Simulation summary

With PBEsol on r2SCAN geometries, we obtain for Cu at an Hf site in a-Hf41Si11N48 (mean over sites) (remark: not checked against measurements; a learned potential made the glass; some hops differ from the host atom's; sites were chosen for an easy hop of the host's atom) an Eb(solute–V_Hf), neighbouring pair, positive for attraction of -0.63 eV and a vacancy-assisted diffusion activation energy measured from the Hf self-diffusion value (difference of migration barriers, less the binding to the vacancy) of -0.49 eV.